Task: estimate the HSE06+D3(BJ) result for La2SOTe in #119 (remark: doubtful: it includes the strain energy of another functional's geometry).
Answer: ΔE_mix vs. I4/mmm La2O2Te and I4/mmm La2S2Te 297.5 meV/atom